Simulation summary

When anatase-phase TiO2 in which 1 B and 1 Ta replace Ti atoms in a cell of 16 formula units (lowest-energy config. found, stress σ = 0, s.g. P1) is calculated with r²SCAN+rVV10 (remark: not checked against measurements), the shortest lattice parameter is 3.786 Å, the intermediate lattice parameter is 3.787 Å, the longest lattice parameter is 9.491 Å, the V/f.u. is 34.02 Å3 and the maximum displacement d_max from ideal sites is 1.12 Å.

We ran r²SCAN+rVV10 on B4 ZnO with 1 Be_Zn per 16 f.u. (σ = 0, SG Pm) (remark: not checked against measurements; the wurtzite cell's phonons weren't tested) and found that its shortest lattice parameter is 3.191 Å, its intermediate lattice parameter is 3.192 Å, its longest lattice parameter is 5.156 Å, its V/f.u. is 22.75 Å3 and its maximum displacement d_max from ideal sites is 1.31 Å.